| Crystal | Space group | System | Functional | Work function [eV] |
|---|---|---|---|---|
| (101̄0)-oriented hexagonal RbC₈ surface | No. 191 | 17.1 Å thin film | PW91 | 2.5 |
| (001)-oriented monoclinic CrMnAlSb surface | No. 4 | 5.0 Å thin film | GGA-PBE | 4.2 |
| Sc2Pt3Si2 | - | (010) film, about 13 Å thick | r²SCAN | 3.7 |
| monoclinic HfTaTe₄ | No. 10 | isolated sheet, 1L | r2SCAN+rVV10 | 4.5 |